First-principles data

formula; system; method; remark; IR intensity per cell summed over both in-plane directions [km/mol]
SiO2(101) (α-cristobalite, 4.9 single silanols/nm²); band of the torsion of OH bonded to Hf (one mode per cell) at the reacting site after the step O-HfI3* + H2O → O-HfI2(OH)* + HI (earlier: HfI4 binds at O-H and loses I as HI), 1.6 nm² cell; DFT (PBEsol); "not checked against measurements; the product may have lower forms; less sure, as it couples to atoms that were held; rough, from few k-points"; 45